formula & space group & system & functional & energy difference ΔE with respect to the unstrained lattice [meV per atom] & mean in-plane stress (negative in compression) [GPa] \\
\hline
YPt$_2$Ga$_2$ & #139 & biaxial ε$_∥$ = -3%, (110) plane & PET-OMAD-S (machine-learned potential) & 16.77 & -2.959 \\